C18H19NO [P-1]
functional: r2SCAN+rVV10
average Bader charge of C: 0.02 e
average Bader charge of H: 0.06 e
average Bader charge of O: -0.78 e
average Bader charge of N: -0.71 e

NbCoNiRu [Pmmm]
functional: r2SCAN meta-GGA
local magnetic moment on Nb: -0.24 μB
local magnetic moment on Co: 1.50 μB
local magnetic moment on Ni: 0.09 μB
local magnetic moment on Ru: 0.36 μB

Ac₂H₅ [I4₁/amd, No. 141]
functional: HSE06 hybrid DFT
calculated band gap: 0.00 eV

Cu₂AgGa₂ [Cmmm, No. 65]
functional: r2SCAN meta-GGA
worst-axis resistivity scaling figure of merit ρ_0 × λ: 14.5 ×10⁻¹⁶ Ω m²

Ba₂IrZnN [P4/mmm, No. 123]
functional: r2SCAN+rVV10
nitrogen 2p occupation number per atom: 4.2
occupied N 2p band center relative to the Fermi level: -4.80 eV

Pd₅PtGa₂ [Pbam, No. 55]
functional: r2SCAN meta-GGA
interband part of Im ε(ω) at a photon energy of 3 eV: 14
interband part of Im ε(ω) at a photon energy of 5 eV: 6.5

Rh₄Zn₂InGa [P4/mmm, No. 123]
functional: r2SCAN meta-GGA
CIELAB lightness L*: 77
a* (CIELAB colour): -3
CIELAB b* (+ yellow, − blue): 2
metric chroma C*_ab: 4

La2RhGa2 [C2/m]
functional: r2SCAN meta-GGA
C46: -2.3 GPa

Pd₇SbAs₂ [I4/mmm, No. 139]
functional: r2SCAN meta-GGA
Pd 4d PDOS at E_F (states/eV/Pd atom): 0.39
Sb 5s PDOS at E_F (states/eV/Sb atom): 0.14
Sb 5p PDOS at E_F (states/eV/Sb atom): 0.51
As 4s PDOS at E_F (states/eV/As atom): 0.061
As 4p PDOS at E_F (states/eV/As atom): 0.53

Fe₃Ni₁₂Al [P4/mmm, No. 123]
functional: r2SCAN meta-GGA
Fe 3d PDOS at E_F (states/eV/Fe atom): 0.20
Ni 3d PDOS at E_F (states/eV/Ni atom): 0.54
Al 3p PDOS at E_F (states/eV/Al atom): 0.17

CsZnSbTe₃ [Cmcm, No. 63]
functional: r2SCAN+rVV10
free-carrier plasma frequency: 0.58 eV
v_F,rms: 4.31 ×10⁵ m/s
ρ_0 × λ: 716 ×10⁻¹⁶ Ω m²
lowest plasma frequency ω_p: 0.15 eV
plasma frequency along the direction where it is highest: 0.95 eV
product of bulk resistivity and mean free path (ρ_0λ) along the optimal axis: 284 ×10⁻¹⁶ Ω m²

Ba₄Fe₃O₁₀ [I4/mmm, No. 139]
functional: r2SCAN+U
net spin moment: 0.71 μB/atom

Sr₃In₉Sn₂ [Immm, No. 71]
functional: r2SCAN meta-GGA
reflectivity at 450 nm: 68 %
reflectivity at 550 nm: 64 %
reflectivity at 633 nm: 62 %
reflectivity at 650 nm: 63 %

LiTiO₂ [P1̄, No. 2]
functional: r2SCAN+U shifted to the HSE06 gap
refractive index extrapolated to infinite wavelength: 2.20
high-frequency dielectric constant: 4.84
refractive index at 589 nm: 2.40
birefringence in the long-wavelength limit: 0.103
optical birefringence at 589 nm: 0.288
optical absorption edge at 1 μm⁻¹ (direct transitions only): 1.71 eV

La3Ni4 [Immm]
functional: r2SCAN meta-GGA
La 5d PDOS at E_F (states/eV/La atom): 0.78
La 4f PDOS at E_F (states/eV/La atom): 0.071
Ni 3d PDOS at E_F (states/eV/Ni atom): 0.54

Rb₂PbNpBr₈ [P2/m, No. 10]
functional: r2SCAN+U
average Bader charge of Rb: 0.86 e
average Bader charge of Pb: 1.24 e
average Bader charge of Np: 2.19 e
average Bader charge of Br: -0.64 e

As2Se2S [P-1]
functional: r2SCAN+rVV10 shifted to the HSE06 gap
calculated onset energy in excess of the band gap E_g: 0.14 eV
optical absorption edge at 10 μm⁻¹ (direct transitions only): 2.63 eV
optical absorption coefficient for vertical transitions at a wavelength of 589 nm: 6.6 per μm
photovoltaic efficiency limit of a 0.5 μm film from direct optical transitions: 28.5 %

Sc₂Ru₅GeSi₂ [P4/mbm, No. 127]
functional: r2SCAN meta-GGA
electric field gradient V_zz at Sc: -3.02 ×10²¹ V/m²
EFG asymmetry parameter η at the Sc site: 0.00
magnitude of e²qQ/h at the Sc site: 16.1 MHz
highest NQR transition frequency for Sc: 3.45 MHz
electric field gradient V_zz at Ge: 7.79 ×10²¹ V/m²
EFG asymmetry parameter η at the Ge site: 0.00

LiCdSbF₆ [P312, No. 149], antimony-121 Mössbauer spectra
functional: r2SCAN meta-GGA
Sb isomer shift relative to InSb: -12.69 mm/s
Sb quadrupole interaction eQV_zz: 0.51 mm/s
electric field gradient V_zz at Sb: -1.17 ×10²¹ V/m²
EFG asymmetry parameter η at the Sb site: 0.00

Li2MnTiO4 [I-4m2]
functional: HSE06 hybrid DFT
max abs(m) in Mn atomic spheres: 4.07 μB

Li2BiPaO6 [R-3]
functional: r2SCAN meta-GGA
bismuth 6s occupation number per atom: 1.0
bismuth 6s band centre (filled states only, valence band top at zero): -8.41 eV
bismuth 6p occupation number per atom: 1.1
bismuth 6p band centre (filled states only, valence band top at zero): -3.96 eV
protactinium 6d occupation number per atom: 1.6
protactinium 6d band centre (filled states only, valence band top at zero): -2.91 eV

TaPt₅Cu₂ [I4/mmm, No. 139]
functional: r2SCAN meta-GGA
shear modulus: 89.3 GPa
tensile modulus: 238 GPa
Poisson ratio (ν): 0.33
density ρ: 18.3 g cm⁻³
bulk modulus −V(∂P/∂V): 239 GPa
A^U: 0.86

Ca₂CuAu [P2₁/m, No. 11]
functional: r2SCAN meta-GGA
spectral width of the hyperbolic regime: 0.00 eV
absorptive part ε_2 of the interband dielectric function averaged from 800 to 2500 nm: 25

BaMg₂Ga₂ [I4/mmm, No. 139]
functional: r2SCAN meta-GGA
V/N: 25.8 Å^3/atom